Simulation summary

When polar o-Hf0.5Zr0.5O2 co-doped on the cation sublattice with Y (9.38%) and V (9.38%) (stress-free, one quasi-random Hf13Zr13Y3V3O64 cell, single domain, axis 1 the long one and 3 along the polarization as counted from fluorite) is calculated with PBEsol (remark: not checked against measurements; the polar phase is strongly distorted; uncertain, as one strain is very soft), the piezoelectric coefficient d31 is -41.7 pm/V, the piezoelectric coefficient d32 is -16.7 pm/V, the piezoelectric coefficient d15 is -165.1 pm/V and the piezoelectric coefficient d24 is 1.5 pm/V. We ran HSE06 on polar orthorhombic (Pca21) Hf0.75Zr0.25O2 with Sc on 12.5% of the cation sites and compensating vacancies on 3.12% of the O sites (stress-free, one quasi-random Hf21Zr7Sc4O62 cell, single domain, axis 1 the long one and 3 along the polarization as counted from fluorite) (remark: not checked against measurements) and found that its piezoelectric coefficient d31 is -0.2 pm/V, its piezoelectric coefficient d32 is -2.6 pm/V, its piezoelectric coefficient d15 is -0.3 pm/V and its piezoelectric coefficient d24 is 7.8 pm/V. We ran r2SCAN+rVV10 on Hf0.5Zr0.5O2:Li (Pca2₁, 6.25% cation-site substitution, 4.69% of O sites vacant for charge balance) (stress-free, one quasi-random Hf15Zr15Li2O61 cell, single domain, axis 1 the long one and 3 along the polarization as counted from fluorite) (remark: not checked against measurements; the polar phase is strongly distorted) and found that its piezoelectric coefficient d31 is 20.6 pm/V, its piezoelectric coefficient d32 is -10.6 pm/V, its piezoelectric coefficient d15 is 4.6 pm/V and its piezoelectric coefficient d24 is 15.3 pm/V.